Zr2HfSiO8 [Cmmm] / SevenNet-l3i5 (machine-learned potential) / bulk modulus: 213 GPa
orthorhombic Ti4MoCN4 [#44] / SevenNet-0 (machine-learned potential) / bulk modulus: 279 GPa